Relaxed structures from a DFT study of B on C's site next to vanadium (V, which isn't a vacancy) on Si's site in SiC (P63mc)

They can include metastable forms and reference structures, such as a clean host or a free molecule. Learned potentials proposed many of the starting structures, and made any amorphous part.

A periodic cell (BC199Si199V, charge -2, net moment 2 μB), relaxed in HSE06:
400
Lattice="15.3638 0 0 -7.6819 13.3055 0 0 0 20.1123" pbc="T T T"
Si -1.536 2.662 -0.002
Si 1.536 2.662 -0.002
Si -3.072 5.323 -0.001
Si 0 5.323 -0.001
Si 3.072 5.323 -0.001
Si -4.608 7.983 -0.002
Si -1.536 7.983 -0.001
Si 1.536 7.983 -0.001
Si 4.608 7.983 -0.002
Si -3.072 10.644 -0.002
Si 0 10.644 -0.001
Si 3.072 10.644 -0.002
C 0 0 1.884
C 3.072 0 1.881
C 6.146 0.001 1.884
C 9.218 0.001 1.884
C 12.292 0 1.881
C -1.536 2.662 1.883
C 1.536 2.662 1.883
C 4.61 2.661 1.884
C 7.682 2.661 1.883
C 10.754 2.661 1.884
C -3.072 5.323 1.885
C 0 5.323 1.885
C 3.072 5.323 1.885
C 6.146 5.322 1.884
C 9.218 5.322 1.884
C -4.608 7.984 1.883
C -1.536 7.983 1.885
C 1.536 7.983 1.885
C 4.608 7.984 1.883
C 7.682 7.985 1.881
C -6.146 10.645 1.884
C -3.073 10.644 1.883
C 0 10.644 1.885
C 3.073 10.644 1.883
C 6.146 10.645 1.884
Si 0 1.774 2.514
Si 3.072 1.774 2.512
Si 6.148 1.776 2.517
Si 9.216 1.776 2.517
Si 12.292 1.774 2.512
Si -1.537 4.435 2.515
Si 1.537 4.435 2.515
Si 4.609 4.435 2.514
Si 7.682 4.433 2.517
Si 10.755 4.435 2.514
Si -3.073 7.096 2.515
Si 0 7.097 2.516
Si 3.073 7.096 2.515
Si 6.146 7.097 2.512
Si 9.218 7.097 2.512
Si -4.609 9.758 2.514
Si -1.536 9.758 2.515
Si 1.536 9.758 2.515
Si 4.609 9.758 2.514
Si 7.682 9.757 2.514
Si -6.145 12.419 2.514
Si -3.074 12.419 2.512
Si 0 12.419 2.514
Si 3.074 12.419 2.512
Si 6.145 12.419 2.514
C 0 1.773 4.403
C 3.07 1.772 4.398
C 6.147 1.775 4.407
C 9.217 1.775 4.407
C 12.294 1.772 4.398
C -1.536 4.435 4.405
C 1.536 4.435 4.405
C 4.609 4.436 4.402
C 7.682 4.434 4.407
C 10.755 4.436 4.402
C -3.073 7.097 4.405
C 0 7.097 4.406
C 3.073 7.097 4.405
C 6.146 7.1 4.398
C 9.218 7.1 4.398
C -4.61 9.758 4.403
C -1.537 9.758 4.405
C 1.537 9.758 4.405
C 4.61 9.758 4.403
C 7.682 9.759 4.404
C -6.146 12.418 4.404
C -3.076 12.417 4.398
C 0 12.418 4.402
C 3.076 12.417 4.398
C 6.146 12.418 4.404
Si 0 0 5.029
Si 3.072 0 5.029
Si 12.291 0 5.029
Si -1.536 2.66 5.028
Si 1.536 2.66 5.028
Si 4.606 2.659 5.026
Si 10.758 2.659 5.026
Si 0 5.322 5.03
Si 3.075 5.321 5.031
Si 6.146 5.327 5.026
Si 9.218 5.327 5.026
Si 12.289 5.321 5.031
Si -4.611 7.984 5.028
Si -1.537 7.984 5.03
Si 1.537 7.984 5.03
Si 4.611 7.984 5.028
Si 7.682 7.984 5.029
Si -6.146 10.645 5.029
Si -3.074 10.646 5.028
Si 0 10.647 5.031
Si 3.074 10.646 5.028
Si 6.146 10.645 5.029
Si -1.541 13.304 5.026
Si 1.541 13.304 5.026
Si 7.682 2.661 5.055
C 0 0 6.912
C 3.071 -0.001 6.912
C 12.293 -0.001 6.912
C -1.534 2.66 6.91
C 1.534 2.66 6.91
C 4.596 2.656 6.895
C 7.682 2.661 6.949
C 10.767 2.656 6.895
C -3.073 5.322 6.914
C 0 5.322 6.913
C 3.073 5.322 6.914
C 6.144 5.336 6.895
C 9.22 5.336 6.895
C -4.609 7.987 6.91
C -1.537 7.984 6.913
C 1.537 7.984 6.913
C 4.609 7.987 6.91
C 7.682 7.985 6.912
C -6.146 10.645 6.912
C -3.076 10.643 6.91
C 0 10.645 6.914
C 3.076 10.643 6.91
C 6.146 10.645 6.912
C -1.548 13.298 6.895
C 1.548 13.298 6.895
Si 1.537 0.887 7.544
Si 4.613 0.889 7.545
Si 10.751 0.889 7.545
Si 13.827 0.887 7.544
Si 0 3.546 7.544
Si 3.071 3.545 7.549
Si 12.293 3.545 7.549
Si -1.538 6.209 7.545
Si 1.538 6.209 7.545
Si 4.611 6.213 7.549
Si 7.682 6.205 7.545
Si 10.753 6.213 7.549
Si -3.075 8.872 7.544
Si 0 8.872 7.545
Si 3.075 8.872 7.544
Si 6.146 8.87 7.544
Si 9.218 8.87 7.544
Si -4.609 11.532 7.544
Si -1.54 11.532 7.549
Si 1.54 11.532 7.549
Si 4.609 11.532 7.544
Si 7.682 11.532 7.544
Si 7.682 0.849 7.55
Si 6.112 3.567 7.55
Si 9.251 3.568 7.55
C 7.682 0.698 9.371
C 1.534 0.885 9.435
C 4.608 0.887 9.434
C 10.756 0.887 9.434
C 13.83 0.885 9.435
C 0 3.549 9.433
C 3.036 3.547 9.434
C 12.328 3.547 9.434
C 5.982 3.643 9.371
C 9.382 3.643 9.371
C -1.533 6.211 9.434
C 1.533 6.211 9.434
C 4.592 6.242 9.434
C 7.682 6.211 9.434
C 10.772 6.242 9.434
C -3.073 8.87 9.433
C 0 8.867 9.434
C 3.073 8.87 9.433
C 6.146 8.874 9.435
C 9.218 8.874 9.435
C -4.612 11.53 9.435
C -1.556 11.501 9.434
C 1.556 11.501 9.434
C 4.612 11.53 9.435
C 7.682 11.532 9.435
V 7.682 2.661 9.87
Si 0 0 10.057
Si 3.077 0.003 10.057
Si 12.286 0.003 10.057
Si -1.526 2.662 10.058
Si 1.526 2.662 10.058
Si 4.591 2.676 10.058
Si 10.773 2.676 10.058
Si -3.073 5.323 10.053
Si 0 5.322 10.054
Si 3.073 5.323 10.053
Si 6.124 5.331 10.058
Si 9.24 5.331 10.058
Si -4.603 7.992 10.058
Si -1.537 7.984 10.054
Si 1.537 7.984 10.054
Si 4.603 7.992 10.058
Si 7.682 7.978 10.057
Si -6.146 10.645 10.057
Si -3.077 10.635 10.058
Si 0 10.644 10.053
Si 3.077 10.635 10.058
Si 6.146 10.645 10.057
Si -1.533 13.283 10.058
Si 1.533 13.283 10.058
C 0 -0.001 11.944
C -1.524 2.659 11.945
C 1.524 2.659 11.945
C 4.566 2.66 11.945
B 7.682 2.661 11.937
C 10.798 2.66 11.945
C -3.07 5.324 11.942
C 0 5.323 11.942
C 3.07 5.324 11.942
C 6.126 5.361 11.945
C 9.238 5.361 11.945
C -4.605 7.996 11.945
C -1.536 7.983 11.942
C 1.536 7.983 11.942
C 4.605 7.996 11.945
C 7.682 7.99 11.944
C -6.147 10.645 11.944
C -3.081 10.635 11.945
C 0 10.641 11.942
C 3.081 10.635 11.945
C 6.147 10.645 11.944
C -4.615 13.303 11.944
C -1.559 13.269 11.945
C 1.559 13.269 11.945
C 4.615 13.303 11.944
Si 6.131 1.766 12.549
Si 9.233 1.766 12.549
Si 7.682 4.452 12.549
Si 0 1.774 12.572
Si 3.063 1.777 12.569
Si 12.301 1.777 12.569
Si -1.538 4.434 12.566
Si 1.537 4.434 12.566
Si 4.617 4.431 12.563
Si 10.747 4.431 12.563
Si -3.075 7.096 12.566
Si 0 7.097 12.566
Si 3.074 7.096 12.566
Si 6.138 7.104 12.569
Si 9.226 7.104 12.569
Si -4.609 9.758 12.572
Si -1.537 9.759 12.566
Si 1.537 9.759 12.566
Si 4.609 9.758 12.572
Si 7.682 9.757 12.569
Si -6.145 12.419 12.569
Si -3.075 12.409 12.569
Si 0 12.428 12.563
Si 3.075 12.409 12.569
Si 6.145 12.419 12.569
C 0 1.773 14.467
C 3.065 1.772 14.466
C 6.121 1.76 14.477
C 9.243 1.76 14.477
C 12.299 1.772 14.466
C -1.536 4.435 14.463
C 1.536 4.435 14.463
C 4.611 4.434 14.464
C 10.753 4.434 14.464
C 7.682 4.463 14.477
C -3.073 7.097 14.463
C 0 7.097 14.462
C 3.073 7.097 14.463
C 6.143 7.105 14.466
C 9.221 7.105 14.466
C -4.61 9.758 14.467
C -1.537 9.758 14.463
C 1.537 9.758 14.463
C 4.61 9.758 14.467
C 7.682 9.76 14.464
C -6.147 12.418 14.464
C -3.079 12.413 14.466
C 0 12.421 14.464
C 3.079 12.413 14.466
C 6.147 12.418 14.464
Si 7.682 2.661 15.032
Si 0 0 15.082
Si 3.073 0 15.081
Si 6.14 0.004 15.081
Si 9.223 0.004 15.081
Si 12.291 0 15.081
Si -1.537 2.66 15.082
Si 1.537 2.66 15.082
Si 4.61 2.655 15.081
Si 10.754 2.655 15.081
Si 0 5.322 15.08
Si 3.078 5.319 15.078
Si 6.151 5.325 15.081
Si 9.213 5.325 15.081
Si 12.286 5.319 15.078
Si -4.61 7.984 15.082
Si -1.537 7.984 15.08
Si 1.537 7.984 15.08
Si 4.61 7.984 15.082
Si 7.682 7.983 15.081
Si -6.146 10.645 15.082
Si -3.074 10.645 15.082
Si 3.074 10.645 15.082
Si 6.146 10.645 15.082
Si 0 10.651 15.078
C 0 0 16.971
C 3.072 0 16.971
C 12.292 0 16.971
C -1.535 2.663 16.972
C 1.535 2.663 16.972
C 4.605 2.663 16.974
C 7.682 2.661 16.953
C 10.759 2.663 16.974
C -3.072 5.323 16.97
C 0 5.323 16.969
C 3.072 5.323 16.97
C 6.142 5.325 16.974
C 9.222 5.325 16.974
C -4.608 7.984 16.972
C -1.536 7.983 16.969
C 1.536 7.983 16.969
C 4.608 7.984 16.972
C 7.682 7.984 16.971
C -6.146 10.645 16.971
C -3.072 10.643 16.972
C 0 10.643 16.97
C 3.072 10.643 16.972
C 6.146 10.645 16.971
C -1.537 13.301 16.974
C 1.537 13.301 16.974
Si 1.537 0.888 17.596
Si 4.611 0.889 17.595
Si 7.682 0.892 17.588
Si 10.753 0.889 17.595
Si 13.827 0.888 17.596
Si 0 3.549 17.597
Si 3.074 3.549 17.598
Si 6.149 3.546 17.588
Si 9.214 3.546 17.588
Si 12.29 3.549 17.598
Si -1.537 6.209 17.596
Si 1.537 6.209 17.596
Si 4.609 6.208 17.598
Si 7.682 6.207 17.595
Si 10.755 6.208 17.598
Si -3.072 8.87 17.597
Si 0 8.871 17.596
Si 3.072 8.87 17.597
Si 6.145 8.87 17.596
Si 9.219 8.87 17.596
Si -4.608 11.532 17.596
Si -1.535 11.532 17.598
Si 1.535 11.532 17.598
Si 4.608 11.532 17.596
Si 7.682 11.532 17.597
C 1.536 0.888 19.49
C 4.609 0.887 19.49
C 7.682 0.888 19.487
C 10.755 0.887 19.49
C 13.828 0.888 19.49
C 0 3.549 19.49
C 3.072 3.549 19.492
C 6.146 3.548 19.487
C 9.218 3.548 19.487
C 12.292 3.549 19.492
C -1.536 6.21 19.49
C 1.536 6.21 19.49
C 4.608 6.21 19.492
C 7.682 6.21 19.49
C 10.756 6.21 19.492
C -3.072 8.87 19.49
C 0 8.87 19.49
C 3.072 8.87 19.49
C 6.145 8.871 19.49
C 9.219 8.871 19.49
C -4.609 11.531 19.49
C -1.536 11.53 19.492
C 1.536 11.53 19.492
C 4.609 11.531 19.49
C 7.682 11.532 19.49
Si 0 0.001 20.11
Si 3.073 0.001 20.109
Si 6.147 0.001 20.109
Si 9.217 0.001 20.109
Si 12.291 0.001 20.109
Si 4.611 2.662 20.109
Si 7.682 2.661 20.108
Si 10.753 2.662 20.109
Si 6.146 5.321 20.109
Si 9.218 5.321 20.109
Si 7.682 7.983 20.109
Si -6.145 10.644 20.11
Si 6.145 10.644 20.11

A periodic cell (BC199Si199V), relaxed in DD-r2SCAN (15.1% exact exchange):
400
Lattice="15.3472 0 0 -7.6736 13.291 0 0 0 20.0951" pbc="T T T"
Si -0.001 0 0
Si 3.069 0.001 -0.001
Si 12.277 0.001 -0.001
Si -1.535 2.659 -0.001
Si 1.534 2.659 -0.001
Si -3.07 5.317 -0.001
Si -0.001 5.317 -0.001
Si 3.069 5.317 -0.001
Si -4.604 7.975 -0.001
Si -1.535 7.975 -0.001
Si 1.534 7.975 -0.001
Si 4.603 7.975 -0.001
Si 7.673 7.975 -0.001
Si -6.139 10.633 0
Si -3.07 10.633 -0.001
Si -0.001 10.633 -0.001
Si 3.069 10.633 -0.001
Si 6.138 10.633 0
C -0.001 0 1.884
C 3.069 0 1.883
C 6.139 0.001 1.883
C 9.208 0.001 1.883
C 12.277 0 1.883
C -1.535 2.659 1.883
C 1.534 2.659 1.883
C 4.604 2.659 1.883
C 7.673 2.659 1.882
C 10.742 2.659 1.883
C -3.07 5.317 1.883
C -0.001 5.317 1.884
C 3.069 5.317 1.883
C 6.138 5.317 1.883
C 9.208 5.317 1.883
C -4.605 7.975 1.883
C -1.535 7.975 1.884
C 1.534 7.975 1.884
C 4.603 7.975 1.884
C 7.673 7.975 1.883
C -6.139 10.633 1.884
C -3.07 10.633 1.883
C -0.001 10.633 1.883
C 3.069 10.633 1.883
C 6.138 10.633 1.884
Si -0.001 1.772 2.511
Si 3.069 1.772 2.51
Si 6.139 1.773 2.51
Si 9.208 1.773 2.51
Si 12.278 1.772 2.51
Si -1.535 4.431 2.511
Si 1.534 4.431 2.511
Si 4.603 4.431 2.51
Si 7.673 4.43 2.51
Si 10.743 4.431 2.51
Si -3.07 7.089 2.511
Si -0.001 7.089 2.512
Si 3.069 7.089 2.512
Si 6.138 7.089 2.51
Si 9.208 7.089 2.51
Si -4.605 9.747 2.511
Si -1.535 9.747 2.511
Si 1.534 9.747 2.511
Si 4.604 9.747 2.511
Si 7.673 9.747 2.512
Si -6.139 12.405 2.512
Si -3.07 12.405 2.51
Si -0.001 12.405 2.51
Si 3.069 12.405 2.51
Si 6.138 12.405 2.512
C -0.001 1.772 4.401
C 3.068 1.772 4.4
C 6.138 1.772 4.403
C 9.208 1.772 4.402
C 12.278 1.772 4.4
C -1.535 4.431 4.402
C 1.534 4.431 4.402
C 4.603 4.431 4.401
C 7.673 4.431 4.403
C 10.743 4.431 4.401
C -3.07 7.089 4.402
C -0.001 7.089 4.402
C 3.069 7.089 4.402
C 6.139 7.09 4.401
C 9.208 7.09 4.4
C -4.605 9.747 4.401
C -1.535 9.747 4.402
C 1.534 9.747 4.402
C 4.604 9.747 4.401
C 7.673 9.747 4.402
C -6.14 12.405 4.402
C -3.071 12.405 4.4
C 0 12.405 4.401
C 3.07 12.405 4.4
C 6.139 12.405 4.402
Si -0.001 0 5.023
Si 3.068 0 5.022
Si 12.278 0 5.022
Si -1.535 2.658 5.022
Si 1.533 2.658 5.022
Si 4.601 2.658 5.019
Si 7.673 2.659 5.02
Si 10.745 2.658 5.019
Si -3.069 5.317 5.022
Si -0.001 5.317 5.022
Si 3.068 5.317 5.023
Si 6.138 5.319 5.019
Si 9.208 5.319 5.019
Si -4.605 7.976 5.022
Si -1.535 7.975 5.023
Si 1.534 7.975 5.023
Si 4.604 7.976 5.022
Si 7.673 7.976 5.022
Si -6.14 10.633 5.023
Si -3.071 10.633 5.022
Si -0.001 10.633 5.022
Si 3.07 10.633 5.022
Si 6.138 10.633 5.023
Si -1.537 13.29 5.019
Si 1.536 13.29 5.019
C -0.001 0 6.907
C 3.068 0 6.907
C 12.278 0 6.907
C -1.534 2.658 6.906
C 1.533 2.658 6.906
C 4.599 2.657 6.904
C 7.673 2.659 6.919
C 10.747 2.657 6.903
C -3.07 5.317 6.907
C -0.001 5.317 6.906
C 3.069 5.317 6.907
C 6.138 5.322 6.904
C 9.208 5.322 6.903
C -4.605 7.977 6.906
C -1.535 7.975 6.906
C 1.534 7.975 6.906
C 4.604 7.976 6.906
C 7.673 7.976 6.907
C -6.14 10.633 6.907
C -3.071 10.633 6.906
C -0.001 10.633 6.907
C 3.07 10.633 6.906
C 6.139 10.633 6.907
C -1.539 13.288 6.903
C 1.538 13.288 6.903
Si 1.533 0.886 7.536
Si 4.601 0.885 7.537
Si 7.673 0.869 7.521
Si 10.745 0.885 7.537
Si 13.813 0.886 7.536
Si -0.001 3.545 7.535
Si 3.064 3.545 7.536
Si 12.282 3.545 7.536
Si 6.123 3.554 7.521
Si 9.223 3.554 7.521
Si -1.535 6.203 7.536
Si 1.533 6.203 7.536
Si 4.601 6.207 7.536
Si 7.673 6.206 7.537
Si 10.745 6.207 7.536
Si -3.07 8.861 7.535
Si -0.001 8.86 7.536
Si 3.069 8.861 7.535
Si 6.138 8.862 7.536
Si 9.208 8.862 7.536
Si -4.605 11.518 7.536
Si -1.537 11.515 7.536
Si 1.536 11.515 7.536
Si 4.604 11.518 7.536
Si 7.673 11.519 7.537
C 7.673 0.802 9.407
C 1.532 0.886 9.427
C 4.6 0.884 9.428
C 10.746 0.884 9.428
C 13.814 0.886 9.427
C -0.001 3.546 9.424
C 3.055 3.546 9.425
C 12.291 3.546 9.425
C 6.065 3.587 9.407
C 9.281 3.587 9.407
C -1.534 6.204 9.425
C 1.533 6.204 9.425
C 4.596 6.215 9.425
C 7.673 6.207 9.428
C 10.75 6.215 9.425
C -3.069 8.86 9.424
C -0.001 8.859 9.425
C 3.068 8.86 9.424
C 6.138 8.863 9.427
C 9.208 8.863 9.427
C -4.606 11.518 9.427
C -1.542 11.506 9.425
C 1.541 11.507 9.425
C 4.605 11.518 9.427
C 7.673 11.519 9.427
V 7.673 2.659 9.936
Si -0.001 -0.001 10.049
Si -1.528 2.658 10.05
Si 1.527 2.658 10.05
Si -3.066 5.319 10.048
Si -0.001 5.318 10.047
Si 3.065 5.319 10.049
Si -4.602 7.982 10.05
Si -1.535 7.975 10.047
Si 1.534 7.975 10.047
Si 4.601 7.982 10.05
Si -6.14 10.634 10.049
Si -3.075 10.627 10.05
Si -0.001 10.629 10.048
Si 3.074 10.627 10.05
Si 6.139 10.634 10.049
Si 4.576 2.653 10.062
Si 10.77 2.653 10.062
Si 6.129 5.343 10.062
Si 9.217 5.343 10.062
Si 7.673 7.982 10.051
Si -4.61 13.288 10.051
Si -1.554 13.27 10.062
Si 1.552 13.27 10.062
Si 4.609 13.288 10.051
C -0.001 0 11.933
C -1.525 2.658 11.933
C 1.524 2.658 11.933
C 4.563 2.658 11.935
B 7.673 2.658 11.865
C 10.783 2.658 11.935
C -3.067 5.319 11.931
C -0.001 5.318 11.931
C 3.065 5.319 11.931
C 6.119 5.352 11.935
C 9.227 5.352 11.935
C -4.6 7.984 11.933
C -1.535 7.975 11.931
C 1.533 7.975 11.931
C 4.599 7.984 11.933
C 7.673 7.981 11.934
C -6.14 10.634 11.933
C -3.076 10.624 11.933
C -0.001 10.629 11.931
C 3.075 10.624 11.933
C 6.139 10.634 11.933
C -4.61 13.288 11.934
C -1.556 13.257 11.935
C 1.555 13.257 11.935
C 4.609 13.288 11.934
Si 6.091 1.745 12.541
Si 9.255 1.745 12.541
Si 7.673 4.485 12.541
Si -0.001 1.772 12.563
Si 3.05 1.771 12.565
Si 12.296 1.771 12.565
Si -1.533 4.431 12.56
Si 1.532 4.431 12.56
Si 4.6 4.433 12.561
Si 10.746 4.433 12.561
Si -3.069 7.091 12.56
Si -0.001 7.089 12.56
Si 3.068 7.091 12.56
Si 6.13 7.106 12.565
Si 9.216 7.106 12.565
Si -4.605 9.748 12.563
Si -1.536 9.745 12.56
Si 1.535 9.745 12.56
Si 4.604 9.748 12.563
Si 7.673 9.75 12.562
Si -6.142 12.404 12.562
Si -3.081 12.389 12.565
Si -0.001 12.402 12.561
Si 3.08 12.39 12.565
Si 6.141 12.404 12.562
C 6.128 1.766 14.446
C 9.218 1.766 14.446
C 4.604 4.431 14.45
C 7.673 4.443 14.446
C 10.743 4.431 14.45
C -0.001 12.405 14.45
C -0.001 1.772 14.453
C 3.063 1.771 14.453
C 12.283 1.771 14.453
C -1.535 4.43 14.451
C 1.534 4.43 14.451
C -3.07 7.089 14.451
C -0.001 7.089 14.45
C 3.069 7.089 14.451
C 6.137 7.095 14.453
C 9.209 7.095 14.453
C -4.605 9.748 14.453
C -1.536 9.747 14.451
C 1.535 9.747 14.451
C 4.604 9.748 14.453
C 7.673 9.749 14.452
C -6.141 12.405 14.452
C -3.074 12.401 14.453
C 3.073 12.401 14.453
C 6.14 12.405 14.452
Si 7.673 2.659 15.043
Si -0.001 0 15.073
Si 3.067 -0.001 15.073
Si 6.136 0 15.069
Si 9.21 0 15.069
Si 12.279 -0.001 15.073
Si -1.534 2.659 15.074
Si 1.533 2.658 15.074
Si 4.602 2.657 15.069
Si 10.744 2.657 15.069
Si -3.071 5.316 15.071
Si -0.001 5.317 15.071
Si 3.069 5.316 15.071
Si 6.139 5.319 15.069
Si 9.207 5.319 15.069
Si -4.604 7.976 15.074
Si -1.535 7.975 15.071
Si 1.534 7.975 15.071
Si 4.603 7.976 15.074
Si 7.673 7.977 15.073
Si -6.14 10.633 15.073
Si -3.071 10.632 15.074
Si -0.001 10.634 15.071
Si 3.07 10.632 15.074
Si 6.139 10.633 15.073
C 7.673 2.659 16.941
C -0.001 0 16.957
C 3.068 0 16.957
C 6.138 -0.001 16.954
C 9.208 -0.001 16.954
C 12.278 0 16.957
C -1.535 2.659 16.957
C 1.534 2.659 16.957
C 4.603 2.659 16.954
C 10.744 2.659 16.954
C -3.07 5.317 16.955
C -0.001 5.317 16.956
C 3.069 5.317 16.955
C 6.138 5.318 16.954
C 9.208 5.318 16.954
C -4.604 7.975 16.957
C -1.535 7.975 16.956
C 1.534 7.975 16.956
C 4.603 7.975 16.957
C 7.673 7.976 16.957
C -6.139 10.633 16.957
C -3.07 10.632 16.957
C -0.001 10.633 16.955
C 3.069 10.632 16.957
C 6.138 10.633 16.957
Si 1.534 0.887 17.585
Si 4.604 0.887 17.582
Si 7.673 0.889 17.577
Si 10.742 0.887 17.582
Si 13.812 0.887 17.585
Si -0.001 3.545 17.585
Si 3.069 3.545 17.583
Si 6.14 3.544 17.577
Si 9.206 3.544 17.577
Si 12.277 3.545 17.583
Si -1.535 6.203 17.583
Si 1.534 6.203 17.583
Si 4.604 6.202 17.583
Si 7.673 6.202 17.582
Si 10.742 6.202 17.583
Si -3.07 8.861 17.585
Si -0.001 8.861 17.583
Si 3.068 8.861 17.585
Si 6.138 8.861 17.585
Si 9.208 8.861 17.585
Si -4.605 11.519 17.585
Si -1.535 11.52 17.583
Si 1.534 11.52 17.583
Si 4.604 11.519 17.585
Si 7.673 11.519 17.585
C 1.534 0.887 19.475
C 4.604 0.886 19.473
C 7.673 0.887 19.47
C 10.743 0.886 19.473
C 13.812 0.887 19.475
C -0.001 3.545 19.475
C 3.069 3.545 19.474
C 6.139 3.544 19.47
C 9.207 3.544 19.47
C 12.277 3.545 19.474
C -1.535 6.203 19.474
C 1.534 6.203 19.474
C 4.603 6.203 19.474
C 7.673 6.203 19.473
C 10.743 6.203 19.474
C -3.07 8.861 19.475
C -0.001 8.861 19.474
C 3.069 8.861 19.475
C 6.138 8.861 19.475
C 9.208 8.861 19.475
C -4.605 11.519 19.475
C -1.535 11.519 19.474
C 1.534 11.519 19.474
C 4.604 11.519 19.475
C 7.673 11.519 19.475
Si 6.139 0.001 20.092
Si 9.207 0.001 20.092
Si 4.604 2.659 20.092
Si 7.673 2.659 20.091
Si 10.742 2.659 20.092
Si 6.139 5.316 20.092
Si 9.207 5.316 20.092
